Formula, System, Theory, Remark, min. principal dielectric constant (static), Median eigenvalue of the static permittivity tensor εs, Largest eigenvalue of the static dielectric tensor
Al-doped rutile TiO2 with 2 Al replacing Ti and 1 O vacancy per 16 formula units, "lowest arrangement found, (101) film strained 50% of the way to the lattice of RuO2, space group P1, the ideal rutile cell's axes, single domain at 0 K and fixed strain", DFT (PBEsol), "the same calculation in r2SCAN+rVV10 missed its lab check; the rutile cell can't hold a distortion that may lower it; for one orientation of the dopants; the cell is polar, so this may be a frozen ferroelectric's response; undoped rutile TiO2 comes out much too soft", 68.9, 137, 480